First-principles data

Compound, Case, Functional, Remark, ¹¹⁵In C_Q [MHz]
amorphous InGaZnO4 (cooled at 3 K/ps), "In atom (bonded to 5 O at 2.07 to 2.17 Å), defect-free, quenched sample 7", HSE06 on r²SCAN geometries, "such values missed their lab check, which had only other elements; a learned potential made the glass", -146